{"formula": "AlGe8Sn5Te14", "sg": "P1, No. 1", "case": "close pair", "xc": "DFT (r2SCAN)", "remark": "doubtful", "binding energy Eb of the defect pair (negative for attraction) [eV]": -0.260}